Task: estimate the ωB97M-V/SMD//B3LYP-D4 result for the wet-etch step in which HF in water breaks the Sn-O bond of the SnO2 cluster model Sn(OH)3-OSn(OH)3 (microsolvated by 6 extra waters, 1 mol/L etchant, metal binds the entering ligand first) (remark: this method missed its lab check; the vibrations don't confirm a saddle; includes the metal's uptake of water; the metal may hold too few waters; forms with a further bridge, which can be much lower, were left out).
Answer: electronic energy ΔE of the third TS (rupture of the Sn–O bond) measured from the isolated reactants -179.3 kJ/mol

Q: What does ωB97M-V/SMD//B3LYP-D4 give for Si–N bond cleavage in SiF3-N(CH3)SiH3 (a cluster model of SiCN) by HF together with H3O⁺ in aqueous solution (associative route in 1 M pre-associated etchant with 3 extra explicit solvent waters) (remark: this method missed its lab check; no saddle was found, so a constrained structure stands in for it)?
A: The electronic energy ΔE of the third TS (rupture of the Si–N bond) measured from the isolated reactants is -53.6 kJ/mol.

Task: estimate the ωB97M-V/SMD//B3LYP-D4 result for aqueous-phase B–O bond breaking in the BF2-OSi(OH)3 borosilicate-glass cluster model by two molecules of HF (associative route in 1 M pre-associated etchant with 3 extra explicit solvent waters) (remark: this method missed its lab check; no saddle was found, so a constrained structure stands in for it).
Answer: electronic energy ΔE of the third TS (rupture of the B–O bond) measured from the isolated reactants -16.8 kJ/mol

Q: What does ωB97M-V/SMD//B3LYP-D4 give for the wet-etch step in which H3PO4 in water breaks the Ga-As bond of the GaAs cluster model Ga(OH)2(H2O)-AsH2 (microsolvated by 4 extra waters, 1 mol/L etchant, metal binds the entering ligand first) (remark: this method missed its lab check; includes the metal's uptake of water; the metal may hold too few waters)?
A: The electronic energy ΔE of the third TS (rupture of the Ga–As bond) measured from the isolated reactants is -73.9 kJ/mol.

Q: What does ωB97M-V/SMD//B3LYP-D4 give for hydrolytic Si–N scission mediated by aqueous H3PO4 in a Si(NH2)(OH)2-NH2 cluster representing silicon nitride (with 3 extra explicit water molecules and 1 M etchant, via an associative route) (remark: this method missed its lab check)?
A: The electronic energy ΔE of the third TS (rupture of the Si–N bond) measured from the isolated reactants is -106.9 kJ/mol.